Calculated properties

According to DD-PBE0 on HSE06 geometries, Li on Ga's site next to O on N's site in wurtzite GaN (space group P63mc) (charge +1, spin 1, about C1 symmetry, nucleus: Ga with 4 N at 1.93 to 1.95 Å, 1.95 Å from the atom with the most spin, the highest in isotropic coupling's size of 3 such) has a quadrupole coupling eQVzz/h of ⁶⁹Ga of 13.0 MHz and a net spin on the atom (in its Voronoi cell) of -0.003 electrons.